1. pristine (2×2) adatom–rest-atom Si(111) slab after HBr adsorption at 7.8 per nm², reaction HBr(g) → HBr(surface, split or whole), surface area of 1.53 nm² per cell: RPBE//r²SCAN+rVV10 (remark: r2SCAN+rVV10 missed its lab check on metals; a rebuilt layer, which a real surface needn't reach) mean reaction energy (from zero up to this coverage) -1.23 eV, mean reaction energy (from 5.9 per nm² up to this coverage) 0.12 eV